Computed values

1. Mo single atom on defective free-standing 1H-WS2 monolayer with one missing W atom: rev-vdW-DF2 on r2SCAN+rVV10 geometries (remark: the same calculation in r2SCAN+rVV10 missed its lab check) binding strength at the deepest site, measured from the isolated atom (positive if bound) 13.55 eV, most favorable site energy, adatom on the perfect sheet as reference -12.58 eV
2. gas-phase dissociative electron attachment e⁻ + MoCpF → MoCp + F⁻: B2GP-PLYP-D3(BJ)//ωB97X-D3(BJ) (remark: not checked against measurements) thermodynamic threshold (T = 0 K) 3.28 eV
3. decomposition of surface-bound CH2CHCH2O to surface-bound CH2CHCHO and hydrogen adatom on Ru(0001): rev-vdW-DF2 (remark: not checked against measurements) ΔE_rxn (species adsorbed separately) -0.42 eV
4. aqueous [Zn(C3H4N2)(H2O)5]²⁺, octahedral, singlet, ligand bound by 1 ring N, protonated at ring N; ligand, in any protonation state: pyrazole: B3LYP-D4/C-PCM with no outer waters highest harmonic vibrational frequency 3828 cm^-1
5. the gas-phase dissociative electron attachment e⁻ + SiMe2Et → SiMeEt + CH3⁻: CCSD(T)//ωB97X-D3(BJ) (remark: not checked against measurements) thermodynamic threshold (T = 0 K) 2.58 eV
6. amorphous indium zinc oxide with an atomic In:Zn ratio of 1:1, O atom (bonded to 1 In and 2 Zn; to 1 In and 3 Zn without the defect; 2.35 Å from the defect) at interstitial H (charge -1; as a hydroxyl; nearest metals In at 2.6 Å, In at 2.7 Å, In at 2.7 Å, Zn at 2.9 Å and Zn at 3.1 Å): HSE06 on r2SCAN geometries (remark: such values missed their lab check; a learned potential made the glass; metals trap two of the electrons, and in HSE06 such forms are almost never as stable as charge +1; includes a lasting rearrangement of the glass) oxygen-17 quadrupolar coupling C_Q -4.53 MHz
7. reaction AlF2⁺(g) → AlF(g) + F⁺(g): ωB97M-V//ωB97X-D3(BJ) (remark: not checked against measurements) dissociation energy (T = 0 K) 13.16 eV
8. In-Ga-Zn oxide (amorphous, 2:1:1 metal atomic ratio), O atom (bonded to 1 In, 1 Ga and 1 Zn at 1.86 to 2.14 Å), quenched structure 6, no defects: r²SCAN (remark: such values missed their lab check; a learned potential made the glass; the sign means little, as η is near 1) oxygen-17 quadrupolar coupling C_Q 4.81 MHz, η (EFG) 0.93
9. amorphous phase of Si3N4, reaction Si-N + NH3 → Si-NH2 + H-N of one molecule with one Si-N bond, bond selected as typical, Si–N distance 1.84 Å, first shell of 4 N for the attacked Si and 3 Si for the leaving N, Si–N–Si angles involving the bond 102°, 118°: r2SCAN on r2SCAN+rVV10 geometries (remark: the same calculation in r2SCAN+rVV10 missed its lab check on reaction energies; a learned potential made the glass; other bonds change too) E(product) − E(empty glass) − E(free molecule) 1.74 eV
10. bare Rh(111), C atom (in C5H5Mg; bonded to H, 2 C and Mg; one of 5 alike) of reacted MgCp2 (split into C5H5Mg (on Rh) and C5H5 (on Rh)), coverage 1.01 per nm²: r2SCAN on r2SCAN+rVV10 geometries (remark: other products may be lower) Bader charge on C in the ground state -0.20 e
11. rutile TiO2, (101) film strained 50% of the way to the lattice of SnO2, space group P1: r2SCAN+rVV10 (remark: not checked against measurements; its symmetry isn't settled) average bond length d_av of Ti 1.959 Å, minimum bond length around Ti 1.881 Å, effective number of neighbours coordinating titanium 5.8, largest deviation of Ti from its ideal lattice site 0.12 Å, largest deviation of O from its ideal lattice site 0.02 Å
12. AlN, vacant Al site complexed with Y incorporated on the Al sublattice, N↑ − N↓ equivalent to 2 μB at q = +1 and 3 μB at q = 0, higher-lying local minimum at q = +1: HSE06 (remark: the same atoms are lower as another defect; may be a broken-symmetry spin state; the spin is unsure; such values missed their lab check) FWHM at 0 K of the luminescence from electron capture by a centre of charge +1 0.39 eV
13. CoSi2 [Fm-3m], tungsten displaced off-center from the cobalt lattice site: PBEsol + defect scattering theory (remark: not checked against measurements) dilute-limit defect resistivity per at.% 21.4 μΩ cm per at.%
14. SiO2(101) (α-cristobalite, single SiOH: 4.9 nm⁻²), Cl atom (in AlCl3HHfO2; bonded to Hf; one of 2 alike) of the adsorbed product of the step Al-O-H* + HfCl4 → Al-O-HfCl3* + HCl (earlier: AlMe3 monomer binds at O-H and loses Me as CH4, then H2O replaces the grafted group's Me with OH, releasing CH4 (twice)), coverage 0.61 × 10¹⁴ cm⁻²: PBEsol ΔSCF on r2SCAN+rVV10 geometries (remark: not checked against measurements; the product may have lower forms) Cl 2p3/2 core-level shift (CLS) from the line of Cl bound to Hf in gas-phase HfCl4 -1.81 eV
15. the reaction SiH2* → SiH* + H* on Si-terminated tetragonal WSi2(112): harmonic transition-state theory on rev-vdW-DF2 (remark: this method missed its lab check on barriers; the barrier may be too low, as DFT didn't follow the whole path) log₁₀ of the forward rate constant k_f (s⁻¹) at 200 °C 7.1, log₁₀ of the forward rate constant k_f (s⁻¹) at 300 °C 8.1, log₁₀ of the forward rate constant k_f (s⁻¹) at 400 °C 8.8, log10 k_b (s⁻¹ per site, unit coverages) at 300 °C 6.5
16. the reaction CH2C(O)CHC(C)O* + O* → CH2C(O)CC(C)O* + OH* on Mo(321): rev-vdW-DF2 (remark: not checked against measurements) ΔE_rxn (species adsorbed separately) 0.74 eV
17. gas-phase dissociative ionization e⁻ + GeMe(OH) → Ge(OH)⁺ + CH3 + 2 e⁻: CCSD(T)//ωB97X-D3(BJ) (remark: not checked against measurements) thermodynamic threshold (T = 0 K) 9.66 eV
18. Ru(0001), with a quarter layer of O in hcp hollows (2×2) versus amorphous SiO2 with 4.1 OH per nm², initial uptake of tricarbonyl(trimethylenemethane)ruthenium with no inhibitor, precursor pressure of 10 Pa: transition-state theory on rev-vdW-DF2//r2SCAN+rVV10 (no better than guessing on published processes) (remark: this method missed its lab check on sticking probabilities; first steps on ideal surfaces, not a film's selectivity; one patch of a glass that a learned potential made; the limits are for a further step that takes 1 s or no time; the reference surface relaxed to a lower form; the slab has a lower form; this approach missed its lab check on selectivity; uptake on O-covered Ru may be too high) lower limit of log10 of the uptake rate on O-covered Ru over that on SiO2 (250 °C) 7.9, lower limit of log10 of the uptake rate on O-covered Ru over that on SiO2 (350 °C) 7.5, upper limit of log10 of the uptake rate on O-covered Ru over that on SiO2 (250 °C) 10.3, upper limit of log10 of the uptake rate on O-covered Ru over that on SiO2 (350 °C) 11.6
19. amorphous HfO2 with 6.7 OH per 100 Å² of surface, reaction Hf(NMe2)4 → HfC8H24N4(H)* (in which the surface's O-H bond parts, with what it took from the surface in brackets; Hf(NMe2)4 = tetrakis(dimethylamido)hafnium) at a full inhibitor layer of methanesulfonic acid (bound by MeSO3H + OH* → CH3SO3* + H2O; 4.2 per nm²), supercell area 1.19 nm², p_gas = 10 Pa: transition-state theory on rev-vdW-DF2//r2SCAN+rVV10 (remark: not checked against measurements; a product has no bond to the surface, and might desorb; one patch of a glass that a learned potential made; other bonds change too; the product can fall back, so it assumes a further step that takes 1 s; with estimated vibrations) log10 of the site-normalized net reaction rate in s⁻¹ at 150 °C, with competing channels neglected -18.2, log10 of the site-normalized net reaction rate in s⁻¹ at 250 °C, with competing channels neglected -17.9, log10 of the site-normalized net reaction rate in s⁻¹ at 350 °C, with competing channels neglected -18.4
20. gaseous RuCl2Br⁻, quintet, anion of: bromodichlororuthenium: ωB97X-D3(BJ) mode 1 harmonic frequency (6 modes sorted low to high) 56 cm^-1, mode 2 harmonic frequency (6 modes sorted low to high) 65 cm^-1, mode 3 harmonic frequency (6 modes sorted low to high) 79 cm^-1, mode 4 harmonic frequency (6 modes sorted low to high) 220 cm^-1, mode 5 harmonic frequency (6 modes sorted low to high) 308 cm^-1, mode 6 harmonic frequency (6 modes sorted low to high) 322 cm^-1
21. PdAl [P213]: rev-vdW-DF2 shortest Al-Al interatomic distance 3.022 Å, closest Al-Pd contact 2.568 Å, shortest Pd-Pd interatomic distance 3.008 Å
22. amorphous Al2O3 between W(110) electrodes with 6.2 more O per nm², mean line of the regular W atoms inside the electrode in a stack: r2SCAN ΔSCF (remark: one small model of the interface; the stack has a lower, rebuilt form) BE(W 4f7/2) from the Fermi level after calibration against a single measured line 31.12 eV
23. surface-bound MoOCl4 on (10-11)-oriented hexagonal MoSi2 with silicon termination: RPBE//rev-vdW-DF2 (remark: the same calculation in rev-vdW-DF2 missed its lab check) adsorption energy (negative values indicate binding) -1.38 eV, ΔE_f [Mo(s), HCl(g), H2O(g), H2(g) reference] -2.06 eV
24. clean α-Al2O3(0001), C atom (bonded to H and 2 C; C-C 1.39 to 1.40 Å) of intact adsorbed ZrCp(NMe2)3, coverage 0.73 × 10¹⁴ cm⁻²: r2SCAN+rVV10 (remark: partly dissociated, with a bond stretched by over 18%; at best metastable, as a reacted form is lower) bond distance R(C–H) 1.08 Å, height h above the top non-H atom of the adsorbate-free slab 3.6 Å